Calculated properties

According to r2SCAN molecular dynamics, the recoil ejection of SiHF from the surface of Si(110) with an on-top H monolayer (one per top Si) plus an additional 0.8 HF per nm² (one run with SiHF recoiling as a unit at an initial 6.557 eV along the outward normal, bound to the surface by 2 Si–Si bonds, its Si starting 1.45 Å below the uppermost atom, 1.25 nm² supercell at 0 K) has a maximum substrate atom displacement at the moment of SiHF escape of 0.47 angstrom.